Calculated properties

## triclinic SrAgI5Br (P1)
rev-vdW-DF2 results
calculated band gap: 0.00 eV

## orthorhombic NbPt2Cu (Pmmm)
EV93 results
calculated band gap: 0.00 eV

## trigonal Ba2OsO6 (P-3m1)
DFT (r2SCAN) results
calculated band gap: 1.47 eV

## rhombohedral Zr2ZnN (R-3m)
HSE12s results
calculated band gap: 0.00 eV